DFT results

Formula	Case	Functional	Remark	Length of the jump through the saddle point [Å]	Maximum host-atom displacement between the endpoints of the migration step [Å]	Activation energy for that single hop out of the shallower well (coarser computational settings) [eV]	Saddle-point energy of that single hop relative to its lower-energy endpoint (lower-precision settings) [eV]
SiO₂ with an amorphous structure	one CO molecule, single-cell bottleneck in a ring containing 7 silicon and 7 oxygen atoms, center-to-nearest-atom distance 2.09 Å in the pristine glass, closest approach 2.57 Å between C and O	r2SCAN+rVV10	a learned potential made the glass	5.4	0.3	0.64	0.84